TiAg [P4/mmm] was studied in PBEsol+DMFT, where its calculated bandgap equals 0.00 eV.
MnNi<sub>2</sub>Li [Fm-3m] was studied in GGA-PBEsol, where its calculated bandgap equals 0.00 eV.
Within GLLB-SC, Zn2HgS2Te [I-4m2] (at 3 GPa) is found to have a calculated bandgap of 1.17 eV.
Within GGA-PBEsol, HgInAs [C2/m] (-1.2% uniaxial deformation along [001]) is found to have a calculated bandgap of 0.00 eV.
Within mBJ, TlHF<sub>2</sub> [P6<sub>3</sub>/mmc] is found to have a calculated bandgap of 6.02 eV.
Experiment gives unstrained SrHfO3 (cubic perovskite, Pm-3m) a band gap of 6.1 eV. tetragonal perovskite SrHfO<sub>3</sub> (-0.75% uniaxial deformation along [110]) was studied in r2SCAN0, where its calculated bandgap equals 6.79 eV.
Cd2Zn2Hg2S3Se3 [P1] (P1 order with 75% unlike pairs) was studied in HSE12s, where its calculated bandgap equals 1.50 eV.
Ti3GaC [Pm-3m] (+3% biaxial strain in the (001) plane, other dimensions held) was studied in HSEsol+SOC, where its calculated bandgap equals 0.00 eV.
Within GGA-PBEsol, AgAl<sub>3</sub>Bi<sub>2</sub>Se<sub>2</sub> [P-4m2] (at a pressure of 2 GPa) is found to have a calculated bandgap of 0.00 eV.
In the lab, Nb2O5 (phase not stated) shows a band gap of 3.4 eV (approximate). N-Nb<sub>2</sub>O<sub>5</sub> was studied in HSE, where its calculated bandgap equals 3.20 eV.
When ZnSe (zincblende, F-43m) is measured, the band gap is 2.71 eV (300 K). Within HSE, ZnSe [P63/mmc] (remark: doubtful) is found to have a calculated bandgap of 0.66 eV.
Within HSE, Ca5Ga4Ge [P4/mmm] is found to have a calculated bandgap of 0.00 eV.
Tl4SnSe8 [R3m] was studied in HSE12s, where its calculated bandgap equals 0.00 eV.
Within HSE, Cs3NaTe4 [Immm] is found to have a calculated bandgap of 1.07 eV.
Li<sub>2</sub>AgAsSeS<sub>3</sub> [Cm] (under biaxial strain of -2.4% in the (100) plane) was studied in HSE, where its calculated bandgap equals 2.43 eV.
CuVO<sub>3</sub> [Im-3] (under biaxial strain of -3% in the (001) plane) was studied in GGA-PBEsol, where its calculated bandgap equals 0.00 eV.